Calculated properties

* iridium monosilicide in Pnma, Co impurity, chemical potentials bounded by the elemental phases or spontaneous vacancy formation, competing compounds not considered: RPBE on r²SCAN geometries (remark: the same calculation in r2SCAN missed its lab check; this route is in doubt) equilibrium Ea for Si-vacancy-assisted diffusion from the ground-state site, Ir-rich 3.30 eV, equilibrium activation energy for diffusion by the Si vacancy mechanism, relative to its most stable site (Si-rich limit) 7.28 eV
* a-InGaZnO₄ functionalized with OH at 6.9 groups/nm², surface Ga atom (bonded to 3 O, and to N of the adsorbate; 1.3 Å below the adsorbate-free surface's top heavy atom) beside the adsorbed product of the step O-Sn(iPr)(NMe2)2* + H2O → O-Sn(iPr)(NMe2)(OH)* + HNMe2 (earlier: Sn(iPr)(NMe2)3 binds at O-H and loses NMe2 as HNMe2), surface concentration Γ = 0.86 nm⁻²: r²SCAN ΔSCF on r²SCAN+rVV10 geometries (remark: its lab check passed, but had no case like this; one small patch, and a learned potential made the glass; the surface is metastable, as it has a lower form; its calibration, in a metal, may not carry over; the product may have lower forms) Ga 2p3/2 binding energy (referenced to the vacuum level of the adsorbate-free surface, calibrated to one measured line) 1122.15 eV
* diamond cubic silicon, pair made of substitutional B and substitutional Se (BSi–SeSi), charge 0, spin 1/2, about Cs symmetry, nucleus: Si with 3 Si at 2.34 to 2.35 Å and 1 Se at 2.51 Å, 4.02 Å from the atom with the most spin: PBEsol on HSE06 geometries (remark: probably depends on the cell's size; the isotropic part lacks core polarization) isotropic part of the ²⁹Si hyperfine tensor -13.5 MHz, anisotropic ²⁹Si hyperfine constant b (A∥ = a + 2b) -8.39 MHz
* Si-terminated bare CoSi₂(111) surface (outermost trilayer Si-Co-Si), Cl atom (bonded to Al, and to Si of the surface; one of 2 alike) of intact adsorbed AlMeCl2, surface concentration Γ = 0.91 nm⁻²: r²SCAN ΔSCF on r²SCAN+rVV10 geometries (remark: not checked against measurements; at best metastable, as a reacted form is lower) core-level Cl 2p3/2 binding-energy shift (relative to Cl bonded to Al in gaseous AlMeCl2, after adding the adsorbate-free surface's work function) -1.59 eV, initial-state part of the Cl 2p3/2 shift (relative to Cl bonded to Al in gaseous AlMeCl2, after adding the adsorbate-free surface's work function) 1.37 eV, final-state (screening) part of the Cl 2p3/2 shift (relative to Cl bonded to Al in gaseous AlMeCl2, after adding the adsorbate-free surface's work function) -2.96 eV
* a-Al₂O₃ functionalized with OH at 7.2 groups/nm², C atom (in a molecule with no bond to the surface; bonded to O and Ru; one of 3 alike) of intact adsorbed tricarbonyl(1,3-cyclohexadiene)ruthenium, surface concentration Γ = 0.90 nm⁻²: r²SCAN+rVV10 (remark: one small patch, and a learned potential made the glass; the surface is metastable, as it has a lower form) C–O bond length 1.15 Å, C–Ru bond length 1.91 Å, Δz above the uppermost heavy atom of the adsorbate-free surface 0.7 Å
* amorphous ternary oxide containing indium and gallium in a mole ratio of 2 to 1, In atom (bonded to 5 O; 3.23 Å from the defect) at an O vacancy holding one H (charge -1; as H on metal; the missing O was bonded to 1 In and 2 Ga; nearest metals In at 1.5 Å, Ga at 2.1 Å, Ga at 2.1 Å, In at 3.2 Å and Ga at 3.4 Å): HSE06 on r²SCAN geometries (remark: such values missed their lab check, which had only other elements; a learned potential made the glass; the structure isn't a minimum in HSE06; it may ionize in a larger cell; metals trap two of the electrons, and in HSE06 such forms are almost never as stable as charge +1) ¹¹⁵In quadrupolar coupling constant C_Q -197 MHz
* α-cristobalite SiO2(101) with 4.9 single silanols per nm², C atom (bonded to 3 C and Ga; one of 3 alike) of intact adsorbed Ga(tBu)3, coverage 0.61 per nm²: PBEsol ΔSCF on r²SCAN+rVV10 geometries (remark: its lab check passed, but had no case like this) C 1s binding energy (referenced to the vacuum level of the adsorbate-free surface, calibrated to one measured line) 288.99 eV
* strontium and zirconium co-doped AlN, hexagonal BN-like polymorph with planarity enforced, 4.17% and 4.17% of cation sites respectively, zero stress, one Al₄₄Sr₂Zr₂N₄₈ special quasirandom structure (SQS): GGA-PBEsol (remark: not checked against measurements) energy relative to the wurtzite phase 196.3 meV per formula unit
* N₃Nb₄ in I4/mmm, Mg impurity, chemical potentials bounded by the elemental phases or spontaneous vacancy formation, competing compounds not considered: optB86b-vdW on r²SCAN geometries (remark: the same calculation in r2SCAN missed its lab check) equilibrium activation energy for diffusion by the Nb vacancy mechanism, relative to its most stable site (Nb-rich limit) 5.39 eV, equilibrium Ea for Nb-vacancy-assisted diffusion from the ground-state site, N-rich 3.38 eV
* Ir(hfac)(CO)₂* → Ir(CF₃C(O)CC(CF₃)O)(CO)₂* + H* step on an iridium(211) surface precovered with 2.2 boron atoms per nm², 1.82 nm² cell, hfac: hexafluoroacetylacetonate: harmonic transition-state theory on RPBE//rev-vdW-DF2 (remark: may be too fast, as any rise to the separated fragments isn't counted) log10 of the forward rate constant in s⁻¹ at 200 °C -6.5, log10 of the forward rate constant in s⁻¹ at 300 °C -3.1, log10 of the forward rate constant in s⁻¹ at 400 °C -0.7, log10 of the reactive sticking coefficient at 300 °C -8.0
* perovskite-type BaTiO₃ with 1 Ca on the Ti sublattice and 1 vacancy on the O sublattice per 8 formula units, lowest-energy configuration found, zero stress, space group Pm, pseudocubic axes with a ≤ b ≤ c: LDA (remark: not checked against measurements; functionals give different space groups; the cell is polar, so this may be a frozen ferroelectric's response; includes local shifts around the defects) ionic polarization calculated from formal charges 18.1 μC/cm2
* polar orthorhombic (Pca21) Hf0.5Zr0.5O2 with La on 6.25% of the cation sites and H on 3.12% of the anion sites, stress-free, one quasi-random Hf15Zr15La2O62H2 cell, uniform polarization reversal through the tetragonal structure: r²SCAN+rVV10 (remark: this method missed its lab check; real films switch at far lower fields) forward-switching intrinsic Ec, from the steepest gradient of the energy–polarization path 13.4 MV/cm, Ec,int from the path's maximum slope, backward direction 8.3 MV/cm
* 2H-aluminum nitride, vanadium atom occupying an Al lattice site, charge -1, spin 3/2, about C1 symmetry, nucleus: V with 4 N at 2.06 to 2.11 Å, part of the defect and with the most spin: HSE (remark: not checked against measurements; the sign means little, as η is near 1) CQ(⁵¹V) 5.40 MHz, asymmetry of the EFG tensor 0.95
* fragmentation of surface-bound Mo(NH₂)(PF₃)₂ into surface-bound Mo(PF₃)₂ and NH₂ on the (001) face of beta-Mo₂N terminated by molybdenum and nitrogen: r²SCAN+rVV10//rev-vdW-DF2 (remark: this method puts whole depositions too far uphill) reaction energy with each species adsorbed separately 0.24 eV
* zinc-blende gallium arsenide, pair made of Ga on the As site and a S atom occupying an As lattice site (GaAs–SAs), charge 0, spin 1/2, about C1 symmetry, nucleus: As with 4 Ga at 2.45 to 2.49 Å, 3.94 Å from the atom with the most spin: DD-PBE0 on HSE06 geometries (remark: sensitive to the k-mesh) Voronoi atomic spin population ρ 0.063 electrons
* Si-site S complexed with H in the vicinity of the Si(001)–Si₃N₄ interface, 3.3 Å on the silicon side of interface no. 1: HISS (remark: one site in one model; shallow levels aren't counted; includes a wider rearrangement of the stack) ground-state charge state in the p-type limit (EF at the Si VBM) 1 e, equilibrium defect charge for the Fermi level at EC of Si -1 e
* gaseous CH3, name: methyl radical: binary-encounter-Bethe (BEB) theory on G0W0 levels//ωB97X-D3(BJ) (remark: not checked against measurements) total EI cross section (70 eV) 3.26 Å², total EI cross section (100 eV) 3.15 Å², total EI cross section (200 eV) 2.46 Å², total EI cross section (500 eV) 1.43 Å², total EI cross section (1000 eV) 0.859 Å²
* pristine β-Si₃N₄(0001), C atom (bonded to 2 C and F) of intact adsorbed hexafluorobutadiene, surface concentration Γ = 0.67 nm⁻²: PBEsol ΔSCF on r²SCAN+rVV10 geometries (remark: its lab check passed, but had no case like this; the surface is metastable, as it has a lower form; at best metastable, as a reacted form is lower; less sure, as electrons probably drifted into a level that the hole pulls down) C 1s binding energy (referenced to the vacuum level of the adsorbate-free surface, calibrated to one measured line) 293.44 eV
* rock-salt SrO with 1 Ba for Sr in 16 formula units, stress-free, space group Im-3m, pseudocubic axes a ≤ b ≤ c, single domain at 0 K and fixed strain: LDA (remark: not checked against measurements) c-axis relative permittivity between −1 and +1 MV/cm 20.5, induced polarization along c at 1 MV/cm 1.73 μC/cm2, charged energy density for a c-axis field of 1 MV/cm 0.87 J/cm³
* gas-phase dissociative electron attachment e⁻ + Y(OH)(OEt)2 → Y(OEt)2⁻ + OH: CCSD(T)//ωB97X-D3(BJ) (remark: not checked against measurements) thermochemical threshold at 0 K 4.35 eV
* O-substituted 2H-WSe₂ (P63/mmc, 6.25% of the Se sublattice, 2.0×10²¹ dopants/cm³), layered bulk, periodic dopants (q = 0), undoped r2SCAN+rVV10 cell, w/o SOC: HSE06 on r²SCAN+rVV10 geometries (remark: not checked against measurements) number of itinerant carriers in the host bands per dopant 0.00, computed band gap Eg of the undoped host 1.496 eV
* monoclinic zirconium dioxide in P2₁/c, Cd atom occupying a Zr lattice site (CdZr), spin-polarized, total moment 1 μB at charge state -1 and 0 μB at charge state -2: HSE (remark: one charge is never the lowest (negative U); such values missed their lab check) spectral width of the emission at T = 0 K (e⁻ capture, initial q = -1) 0.61 eV
* amorphous In-Ga-Zn-O (In:Ga:Zn = 1:1:2), hydroxyl's O at interstitial H (charge -1; with two electrons trapped on metals): r²SCAN (remark: such values missed their lab check; a learned potential made the glass; most sites may ionize in a larger cell; some sites aren't minima in HSE06; most sites include a lasting rearrangement of the glass; most sites are probably less stable than at charge +1) mean absolute ¹⁷O NQCC (C_Q) for the 12 sites with a first coordination shell of 1 In and 2 Zn 5.37 MHz, average absolute quadrupolar coupling constant C_Q of O-17, 4 sites bonded to 3 Zn 4.73 MHz
* gas-phase ligand exchange Ir(EtCp)(CO)2 + AlCl3 → IrCl(CO)2 + Al(EtCp)Cl2: PBE0-D3(BJ)//ωB97X-D3(BJ) (remark: not checked against measurements) ΔHr(T = 298 K) 139.5 kJ/mol
* silicon carbodiimide nitride in Aea2, Re atom occupying a Si lattice site (ReSi): HSE closest rhenium–nitrogen distance, charge state -1 1.91 Å, off-center displacement of Re (charge state -1) 0.43 Å, closest rhenium–nitrogen distance, charge state -3 1.65 Å, off-center displacement of Re (charge state -3) 1.35 Å
* GaSb (F-43m) with Si replacing 3.12% of the Ga atoms (5.5×10²⁰ cm⁻³), ordered doping with neutral centers, lattice parameters constrained to undoped r2SCAN+rVV10 values, excluding spin-orbit coupling: TASK on r²SCAN geometries (remark: not checked against measurements) scattering potential of the dopant for conduction electrons (product of cell volume and r.m.s. matrix element, wave vector change 0.89 Å⁻¹, 0.14 eV from the band edge) 89 eV Å³
* TiO₂-terminated tetragonal SrTiO₃(001), initially bare, with 7.4 O per nm² each replaced by 2 Cl, reaction O(surface) + 2 HCl(g) → 2 Cl(surface) + H2O(g), 1.21 nm² surface cell: RPA@PBEsol//r²SCAN+rVV10 (remark: not checked against measurements; a rebuilt layer, which a real surface needn't reach) mean energy change of the reaction on going from zero to this coverage -1.06 eV
* the reaction WOCl4* + Si* → WOCl3* + SiCl* on Si-terminated tetragonal WSi2(112) precovered with 14.5 Si per nm², 1.24 nm² cell: optB88-vdW//rev-vdW-DF2 (remark: this method puts whole depositions too far uphill; the surface itself rearranges; the layer rearranges into a lower form than its reference; the search may have missed a lower arrangement of the layer) reaction energy with each species adsorbed separately -1.04 eV
* wurtzite Zn0.67Mg0.33O with Zr on 4.17% of the cation sites and compensating vacancies on 4.17% of the cation sites, stress-free, one quasi-random Zn28Mg16Zr2O48 cell, uniform polarization reversal through the layered hexagonal structure: LDA (remark: not checked against measurements) polarization switching barrier 22.0 meV per formula unit, energy of the switched state referenced to the as-built state, dopants staying on the same sites -0.2 meV per formula unit, spontaneous polarisation along c, taken as half the switched charge 67.8 μC/cm2
* the gas-phase dissociation InCl2(hfac)⁻ → InCl2⁻ + hfac, hfac: hexafluoroacetylacetonato: ωB97M-V//ωB97X-D3(BJ) (remark: not checked against measurements) dissociation energy (T = 0 K) 3.08 eV
* surface reaction CH₃OH(ads) → CH₃O(ads) + H(ads) on Rh(211) precovered with 1.7 ethylcyclopentadienyl groups per nm², surface cell area 1.78 nm²: r²SCAN+rVV10//rev-vdW-DF2 (remark: not checked against measurements; the slab's lower magnetic state isn't used) reaction energy with each species adsorbed separately -0.60 eV
* wurtzite GaN(0001) thin-film capacitor with its top and bottom V(110) electrodes shorted together, single domain, 8 cation planes thick, bcc V strained to the film's lattice: PBEsol on r²SCAN+rVV10 geometries (remark: the same calculation in r2SCAN+rVV10 missed its lab check; an interface reacted; a band edge is near the Fermi level in r2SCAN+rVV10, so carriers may spill into the film; includes any change in the interface's bonding) electron barrier change ΔΦn upon polarization switching (away from the electrode minus toward it) -1.05 eV